Calculated properties

cubic Ta3AuAl2C (Fd-3m) by r2SCAN meta-GGA => enthalpy of formation -0.56 eV per atom
orthorhombic platinum(II) iodide (Pmna) by r2SCAN meta-GGA => enthalpy of formation -0.16 eV per atom; vs observed: PtI2 (phase not stated): formation enthalpy -16.7 kJ/mol, or -0.0577 eV/atom (298 K)
orthorhombic TiGe3O8 (Cmmm) by r2SCAN meta-GGA => enthalpy of formation -2.17 eV per atom
MgNb2N3 (P-31m) by r2SCAN meta-GGA => enthalpy of formation -1.32 eV per atom
orthorhombic GeSiC2 (Pmc21) by r2SCAN meta-GGA => enthalpy of formation 0.04 eV per atom
orthorhombic Ca2FeOsO6 (Pca21) by r2SCAN+U => enthalpy of formation -2.31 eV per atom
rhombohedral CdI (R-3m) by r2SCAN+rVV10 => enthalpy of formation -0.48 eV per atom
As2S3 (R3c) by r2SCAN+rVV10 => enthalpy of formation -0.15 eV per atom; vs observed: As2S3 (orpiment, P21/c): formation enthalpy -96.2 kJ/mol, or -0.199 eV/atom (298.15 K)
ZrMoO2F6 (Amm2) by r2SCAN+U+rVV10 => enthalpy of formation -3.10 eV per atom
monoclinic Sc2WO6 (P2/c) by r2SCANh => enthalpy of formation -3.21 eV per atom
rhombohedral PbBiFeHfO6 (R3) by r2SCAN+U => enthalpy of formation -2.15 eV per atom
triclinic Mg2CrNb2O8 (P-1) by r2SCAN+U => enthalpy of formation -2.87 eV per atom
rhombohedral Cu37Ga9Si6 (R3m) by r2SCAN meta-GGA => enthalpy of formation -0.07 eV per atom
TaNi2TeSe (Pnma) by r2SCAN+rVV10 => enthalpy of formation -0.51 eV per atom
Li16Cu3Ag4AuSb8 (P-4m2) by r2SCAN+rVV10 => enthalpy of formation -0.49 eV per atom
orthorhombic Hf2TiO6 (Pbcn) by r2SCAN meta-GGA => enthalpy of formation -3.66 eV per atom